First-principles data

According to r2SCAN, Y3Mg3Cu2Ga (space group P-62m) has a mean net atomic charge of Y from Bader analysis of 1.50 e, a mean net atomic charge of Mg from Bader analysis of 1.27 e, a mean net atomic charge of Cu from Bader analysis of -2.59 e and a mean net atomic charge of Ga from Bader analysis of -3.13 e.
According to r2SCAN, Ni5CuB2 (space group No. 71) has a mean net atomic charge of Ni from Bader analysis of 0.06 e, a mean net atomic charge of Cu from Bader analysis of 0.02 e and a mean net atomic charge of B from Bader analysis of -0.16 e.
According to r2SCAN, PdAg (space group No. 141) has a mean net atomic charge of Pd from Bader analysis of -0.12 e and a mean net atomic charge of Ag from Bader analysis of 0.12 e.
At the r2SCAN level, KNaTeF6 (space group No. 149) shows a mean net atomic charge of K from Bader analysis of 0.92 e, a mean net atomic charge of Na from Bader analysis of 0.91 e, a mean net atomic charge of Te from Bader analysis of 2.74 e and a mean net atomic charge of F from Bader analysis of -0.76 e.